First-principles data

## CuGeAl₂Se₅ (space group P3m1, #156)
DFT-LDA results
density of electronic states g(E) within roughly 0.2 eV on either side of the Fermi level: 0.394 states/eV per atom

## TiNbRu₄Al₂ (space group P4/mmm, #123), (001) in-plane biaxial strain of -1%
r2SCAN meta-GGA results
density of electronic states g(E) within roughly 0.2 eV on either side of the Fermi level: 0.587 states/eV per atom
ΔE vs. the undeformed cell: 4.045 meV atom⁻¹
average in-plane normal stress (+ tensile, − compressive): -4.407 GPa

## CoPtPdMn (space group Pmmm)
LDA (VWN) results
remark: not the ground state
density of electronic states g(E) within roughly 0.2 eV on either side of the Fermi level: 1.321 states/eV per atom
Fermi velocity averaged over the Fermi surface: 2.638 10⁵ m/s
DOS spin polarization near EF: -27.57 %
maximum local spin moment: 3.431 μ_B

## Na₃Sb (space group Pmm2, #25)
DFT (PBEsol) results
remark: doubtful
density of electronic states g(E) within roughly 0.2 eV on either side of the Fermi level: 0.222 states/eV per atom
Fermi velocity averaged over the Fermi surface: 6.706 10⁵ m/s

## RuNi₂Si₆ (space group P-3m1, #164), biaxially strained by +2.4% in the (0001) plane, cell otherwise fixed
DFT (PBEsol) results
density of electronic states g(E) within roughly 0.2 eV on either side of the Fermi level: 0.280 states/eV per atom
average in-plane normal stress (+ tensile, − compressive): 7.911 GPa

## Li₂RhGa (space group F-43m, #216), (001) in-plane biaxial strain of +3%
DFT (PBEsol) results
density of electronic states g(E) within roughly 0.2 eV on either side of the Fermi level: 0.334 states/eV per atom
Fermi velocity averaged over the Fermi surface: 7.496 10⁵ m/s
average in-plane normal stress (+ tensile, − compressive): 3.026 GPa

## Ag (space group Im-3m, #229)
DFT (PBE) results
density of electronic states g(E) within roughly 0.2 eV on either side of the Fermi level: 0.288 states/eV per atom
Fermi velocity averaged over the Fermi surface: 13.70 10⁵ m/s
elastic stiffness constant C11: 82.95 GPa
elastic stiffness constant C12: 91.76 GPa
elastic stiffness constant C44: 52.99 GPa

## TaNbVN₃ (space group P3m1, #156), [1-100] axis strained uniaxially by -1%
PW91 results
density of electronic states g(E) within roughly 0.2 eV on either side of the Fermi level: 0.108 states/eV per atom

## Ti3VSi4 (space group Pmmm), +3% biaxial strain in the (010) plane, other dimensions held
optB86b-vdW results
remark: doubtful: the average over energy may be far from the value at the Fermi level itself, and can even change the other way
density of electronic states g(E) within roughly 0.2 eV on either side of the Fermi level: 0.721 states/eV per atom

## V2GaN (space group P63/mmc), -1% uniaxial strain along [0001]
r2SCAN+rVV10 results
density of electronic states g(E) within roughly 0.2 eV on either side of the Fermi level: 0.714 states/eV per atom

## Au3Cu (space group Pm-3m)
DFT (PBEsol) results
remark: doubtful
density of electronic states g(E) within roughly 0.2 eV on either side of the Fermi level: 0.319 states/eV per atom

## Li2InGa2As (space group P3m1)
DFT (PBE) results
density of electronic states g(E) within roughly 0.2 eV on either side of the Fermi level: 0.260 states/eV per atom

## Al2Cu (space group P-3m1), -1% biaxial strain in the (0001) plane
DFT (PBE) results
density of electronic states g(E) within roughly 0.2 eV on either side of the Fermi level: 0.220 states/eV per atom
Fermi velocity averaged over the Fermi surface: 10.75 10⁵ m/s

## TaWAl₆ (space group P-6m2, #187)
optB88-vdW results
density of electronic states g(E) within roughly 0.2 eV on either side of the Fermi level: 0.621 states/eV per atom

## NbPtS₄ (space group P2/m, #10), P = 0.5 GPa
PBE+D3(BJ) results
density of electronic states g(E) within roughly 0.2 eV on either side of the Fermi level: 0.621 states/eV per atom

## CaCdPb (space group P-62m, #189)
PBE+D3 results
density of electronic states g(E) within roughly 0.2 eV on either side of the Fermi level: 0.218 states/eV per atom

## Li₂NbBiSe₆ (space group R-3, #148)
r2SCAN meta-GGA results
density of electronic states g(E) within roughly 0.2 eV on either side of the Fermi level: 0.619 states/eV per atom

## CdHgSbF (space group P-6m2, #187), cell parameters taken from CdHgAsF
revTPSS results
density of electronic states g(E) within roughly 0.2 eV on either side of the Fermi level: 0.143 states/eV per atom

## B2 NiAl (space group Pm-3m, #221), (111) in-plane biaxial strain of -0.75%
DFT-LDA results
density of electronic states g(E) within roughly 0.2 eV on either side of the Fermi level: 0.392 states/eV per atom
Fermi velocity averaged over the Fermi surface: 7.238 10⁵ m/s
ΔE vs. the undeformed cell: 1.657 meV atom⁻¹
average in-plane normal stress (+ tensile, − compressive): -3.271 GPa

## IrNi₃Ge₂Si₂ (space group Pm, #6), P = 3 GPa
DFT-LDA results
density of electronic states g(E) within roughly 0.2 eV on either side of the Fermi level: 0.273 states/eV per atom

## Hg₃SeTe₂ (space group C222, #21)
DFT (PBE) results
density of electronic states g(E) within roughly 0.2 eV on either side of the Fermi level: 0.037 states/eV per atom

## InAlNSb (space group Cm, #8), (010) in-plane biaxial strain of +2%
DFT (PBEsol) results
density of electronic states g(E) within roughly 0.2 eV on either side of the Fermi level: 0.235 states/eV per atom

## ReMoO₆ (space group P4/mmm, #123), biaxially strained by +2% in the (001) plane, cell otherwise fixed
DFT (PBE) results
density of electronic states g(E) within roughly 0.2 eV on either side of the Fermi level: 0.167 states/eV per atom
ΔE vs. the undeformed cell: 20.27 meV atom⁻¹
average in-plane normal stress (+ tensile, − compressive): 11.12 GPa

## BaAl₄ (space group I4/mmm, #139), [001] axis strained uniaxially by +0.75%
LAK results
density of electronic states g(E) within roughly 0.2 eV on either side of the Fermi level: 0.229 states/eV per atom